First-principles data

We ran DFT (r2SCAN) on the hcp Ru Σ7 (21-30)[0001] symmetric tilt GB with Co at the boundary (substituting for Ru, 1.64 solute atoms per nm²) and found that its minimum Co-Ru distance is 2.34 Å, its cobalt solute charge by Bader partitioning is 0.18 e and its additional expansion perpendicular to the boundary plane vs. the clean boundary is -0.07 Å.